Simulation summary

Formula & Case & Functional & Remark & Result \\
\hline
Pt(111) with no preadsorbed species & band of the Mo-O stretch of O bonded to Mo (one mode per cell) at the reacting site after the step MoO2Cl2 → MoOCl2* + O*, 1.1 nm² cell & PBEsol & not checked against measurements; the product may have lower forms & surface-normal component of the infrared intensity per cell 20 km/mol \\
V_N near the SiO2/GaN interface on the polar faces of GaN & 3.2 Å into the GaN from interface 2, the N face, (000-1), of GaN against SiO2, at a site bonded to 4 Ga, Fermi level at the VBM of GaN, against N2 molecules & r2SCAN & one site in one model; not converged with the cell's size; not checked against measurements & defect formation energy E_f for q = +3 0.98 eV; defect formation energy E_f for q = +2 1.33 eV \\